Computed values

GW (G0W0 from PBE) predicts that tetragonal GeSiO4 (I41md) (-1.5% biaxial strain in the (001) plane) has a theoretical band gap of 5.92 eV.

DFT-LDA gives tetragonal FeZn2 (I4/mmm) (spins 120° spiral) a theoretical band gap of 0.00 eV.

HSE06 hybrid DFT predicts that tetragonal Rh3IrAl4 (P4/mmm) (at 5 GPa) has a theoretical band gap of 0.00 eV.

PBEsol+DMFT gives KNiO6I (P312) a theoretical band gap of 1.69 eV.

Experiment gives Si (Fd-3m) a band gap of 1.12 eV (adamantine, 300 K). optPBE-vdW predicts that Si has a theoretical band gap of 0.75 eV.

BEEF-vdW gives hexagonal SrNiPdGe (P-6m2) (on the lattice of SrNiPdSi) a theoretical band gap of 0.00 eV.

HSE06 hybrid DFT gives orthorhombic V5CuC2 (Immm) a theoretical band gap of 0.00 eV.

HSE06 hybrid DFT predicts that monoclinic GaBi (P2/m) has a theoretical band gap of 0.00 eV.

As measured, VC (NaCl type, Fm-3m) has a band gap of 0 eV (a metal, no gap). TASK gives hexagonal VC (P-6m2) a theoretical band gap of 0.00 eV.

HSE06 hybrid DFT predicts that hexagonal TiCrB4 (P6/mmm) has a theoretical band gap of 0.00 eV.

B1WC gives orthorhombic Sc3InAl2N6 (Amm2) (+2.4% uniaxial strain along [010]) a theoretical band gap of 1.82 eV.

PBEsol+SOC gives orthorhombic AgCu2GaS4 (Pmn21) (-1% uniaxial strain along [001]) a theoretical band gap of 0.00 eV.

HSE06 hybrid DFT predicts that monoclinic Ta2NiMo6 (C2/m) has a theoretical band gap of 0.00 eV.

LDA (VWN) gives cubic CrFe2Pd (Fm-3m) (remark: not the ground state; doubtful) a theoretical band gap of 0.00 eV.

optB88-vdW gives tetragonal Ti2SiPTe2 (P-4m2) a theoretical band gap of 0.00 eV.

GGA-PBEsol gives monoclinic VNbCN (C2/m) (at 9 GPa) a theoretical band gap of 0.00 eV.